Computed values

Calculations on Cu8Ga (I4/mmm) with r2SCAN meta-GGA yield a formation energy of -0.04 eV/atom.
Calculations on Ag2HgTcF8 (P2/m) with r2SCAN meta-GGA yield a formation energy of -1.83 eV/atom.
Calculations on Co$_3$Mn(PO$_4$)$_4$ (No. 6) with r²SCAN+U yield a formation energy of -2.01 eV/atom.
Calculations on ordered ZrNi$_2$In$_{0.5}$Al$_{0.5}$ (No. 164) with r2SCAN meta-GGA yield a formation energy of -0.52 eV/atom.
With r2SCAN meta-GGA, we obtain for HfNbMn2 (P4/mmm) a formation energy of -0.01 eV/atom.
Calculations on Ba2ZnGa3Sn4 (P-4m2) with r2SCAN meta-GGA yield a formation energy of -0.43 eV/atom.
Calculations on NaBiMgCl$_6$ (No. 163) with r²SCAN+rVV10 yield a formation energy of -1.77 eV/atom.
Calculations on NbSb3(PO4)6 (R3) with r2SCAN meta-GGA yield a formation energy of -2.16 eV/atom.
With r2SCAN meta-GGA, we obtain for Sc$_4$RuPt$_2$ (No. 166) a formation energy of -1.03 eV/atom.
With r²SCAN+rVV10, we obtain for Na3La2PaSe6 (C2/m) a formation energy of -1.82 eV/atom.
With r2SCAN meta-GGA, we obtain for Zr$_5$InSn$_3$ (No. 193) a formation energy of -0.60 eV/atom.
Calculations on C$_7$H$_9$ClN$_4$O$_2$ (No. 2) with r²SCAN+rVV10 yield a formation energy of -0.12 eV/atom.
Calculations on Sr2InIO6 (C2/m) with r2SCAN meta-GGA yield a formation energy of -1.84 eV/atom.
With r2SCAN meta-GGA, we obtain for LiSrGa (No. 139) a formation energy of -0.36 eV/atom.
Calculations on CsBeCrTe$_3$ (No. 63) with r²SCAN+rVV10 yield a formation energy of -0.69 eV/atom.
Calculations on ScZrSi$_2$ (No. 38) with r2SCAN meta-GGA yield a formation energy of -0.91 eV/atom.